Calculated properties

Task: estimate the PET-MAD, on structures that it relaxed and DFT didn't result for a magnesium orthovanadate(110) slab (space group #64) (remark: on (110), O next to Mg, H to Mg and O).
Answer: H$_2$O dissociation barrier from the adsorbed state, with energies and relaxed structures from a machine-learned interatomic potential 0.43 eV and MLIP transition-state energy for H$_2$O dissociation on MLIP-relaxed structures -0.90 eV

Task: estimate the PET-MAD, on structures that it relaxed and DFT didn't result for the (010) surface of Ba2MnO3 (space group C2/c) (remark: on (010), O next to Ba, H to Ba and O).
Answer: H$_2$O dissociation barrier from the adsorbed state, with energies and relaxed structures from a machine-learned interatomic potential 0.03 eV and MLIP transition-state energy for H$_2$O dissociation on MLIP-relaxed structures -0.83 eV